Computed values

crystal; system; theory; remark; interfacial O–Ta contact density (O in the film, Ta in the electrode) [per nm²]; d_min(O_film–Ta_electrode) [Å]; average contact length d_avg from oxygen in the film to tantalum in the electrode [Å]; interfacial Zr–Ta contact density (Zr in the film, Ta in the electrode) [per nm²]; d_min(Zr_film–Ta_electrode) [Å]; average contact length d_avg from zirconium in the film to tantalum in the electrode [Å]
short-circuited Ru(0001)/Hf0.5Zr0.5O2(111)/Ru(0001) capacitor with a polar Pca2_1 film; 6 cation planes thick, ordered alloy, hcp Ru strained to fit the film, abrupt single-domain model, polarization counted from cubic fluorite, with Ta in place of the metal of the electrode's first plane at its top interface, polarized away from the top interface, at the interface that the polarization points away from; r2SCAN+rVV10; "not checked against measurements; an electrode reconstructed"; 11.0; 1.97; 2.09; 17.7; 3.10; 3.53